Formula  Symmetry  System  Method  Remark  Result
Pd2Si  P-62m  +1% biaxial strain in the (10-10) plane  r²SCAN  -  density of states N(E) averaged over approximately EF ± 0.2 eV 0.206 states/eV per atom; E_strain 1.166 meV/atom; mean in-plane normal stress in the tension-positive convention 1.329 GPa
CsKAl2Pb2  P4mm  on the lattice of CsKIn2Pb2  HSE06  -  density of states N(E) averaged over approximately EF ± 0.2 eV 0.260 states/eV per atom
TcAgF6  R-3  -  SCAN+rVV10  doubtful: the average over energy may be far from the value at the Fermi level itself, and can even change the other way  density of states N(E) averaged over approximately EF ± 0.2 eV 1.696 states/eV per atom
YbMn2Sn2  I4/mmm  -  PBEsol+SOC  not the ground state; 4f moments left out  density of states N(E) averaged over approximately EF ± 0.2 eV 0.693 states/eV per atom; largest local magnetic moment (spin contribution) 2.548 μB; largest orbital moment magnitude on any atom 0.019 μB